| Crystal | Space group | Case | Functional | Remark | Magnetization M [Bohr magnetons per atom] | observed |
|---|---|---|---|---|---|---|
| triclinic La₄Ni₃PtO₁₀ | P-1 | under biaxial strain of -3% in the (001) plane, other dimensions fixed | GGA-PBEsol | - | 0.15 | - |
| SrReTeO6 | P312 | - | PBEsol+SOC | - | 0.10 | - |
| cubic TiCoFe₄ | F-43m | - | GGA-PBEsol | - | 1.28 | - |
| RhFe7 | Fm-3m | on the lattice of RhNi7 | DFT-LDA | - | 0.00 | - |
| monoclinic VSn₃S₂Se₆ | P2/m | - | rMGGAC | doubtful: the run may have ended in a false, metastable or unconverged electronic or spin state | 0.10 | - |
| tetragonal Ni₄Cu₃ | I4/mmm | - | r²SCAN | - | 0.34 | - |
| cubic HfNiAgAl | F-43m | lattice parameters set to TiNiAgAl values | r²SCAN | - | 0.00 | - |
| tetragonal Mn₄FeAl₅ | P4/mmm | - | r²SCAN | - | 1.06 | - |
| tetragonal V₂ZrCo₃ | P4/mmm | - | PBEsol+SOC | - | 0.24 | - |
| CoAg | R-3m | - | GGA-PBEsol | - | 0.85 | - |
| orthorhombic CrCu₃ | Pmmn | - | r²SCAN | - | 0.00 | - |
| hexagonal YRu₃AlSb | P-6m2 | - | HSEsol | - | 0.20 | - |
| monoclinic Mn₃FeB₃C | Pm | (001)-plane biaxial strain: +2.4% | HISS | - | 1.38 | - |
| TiNb3S4Se4 | P3m1 | - | HISS | - | 0.24 | - |
| hexagonal FeCo₃Ni₃ | P6₃/m | (0001)-plane biaxial strain: -1.2% | GGA-PBEsol | - | 1.32 | - |
| tetragonal GdNi₂P₂ | I4/mmm | under uniaxial strain of +1.6% in the [100] direction | EV93 | - | 1.38 | - |
| CoRhCl6 | R-3 | at 12 GPa | r²SCAN | doubtful | 0.00 | - |
| MnRh2SeO8 | P2/m | - | GGA-PBEsol | - | 0.17 | - |
| rhombohedral CaCoPt₂Ga₄ | R-3m | - | r²SCAN | - | 0.15 | - |
| tetragonal CrCo₄Ga₃ | P4/mmm | - | PBEsol+SOC | - | 0.43 | CoCr0.25Ga0.75 (alloy): saturation moment per atom 0.35 μB (0 K, quenched, bulk magnetic measurements) |
| Ni2Co7 | Immm | +2% biaxial strain in the (100) plane | r²SCAN | - | 1.61 | - |
| monoclinic Co₃Cu₃Sn₂ | Pm | - | r²SCAN | doubtful: the cell isn't fully relaxed | 0.42 | - |
| monoclinic H₂VO₃ | C2/c | ferromagnetic | r2SCAN+D3(BJ) | - | 0.17 | - |
| monoclinic Pd₃Fe₇ | C2/m | ferromagnetic (010) sheets with alternating magnetization | HSEsol | - | 0.00 | - |